DFT results

When NaBeP (space group P-6m2) (temperature: 300) is calculated with Boltzmann equation in PET-MAD, on a structure that the potential relaxed and DFT didn't, the average κL at 300 K (MLIP, BTE) is 18.19 W/m-K, the lattice thermal conductivity (LTC) along the highest-LTC direction, MLFF-based BTE, 300 K is 24.09 W/m-K, the Boltzmann-transport lattice thermal conductivity κl along the poorest-conducting direction at 300 K from a machine-learned force field is 6.40 W/m-K, the κL anisotropy (max/min) at 300 K from the phonon BTE with an ML potential is 3.76, the mean lattice contribution to the thermal conductivity at 300 K with all elements monoisotopic (Boltzmann equation, machine-learnt potential) is 18.19 W/m-K and the average fractional linewidth Γ/ω at T = 300 K from the phonon BTE with an ML potential is 0.90 %.